La-Ru-Zn compound La$_4$RuZn$_2$ in C2/m / PBEsol / θ$_D$ from elastic constants 170.2 K
Cs2MgSn in Cmcm / PET-OMat-S (machine-learned potential) / θ$_D$ from elastic constants 103.4 K
AgAl4InSe8 in P-42m / r²SCAN / θ$_D$ from elastic constants 228.1 K
Ca-Pt-Ag compound Ca$_6$Pt$_5$Ag in Cmmm / PBEsol / θ$_D$ from elastic constants 232.7 K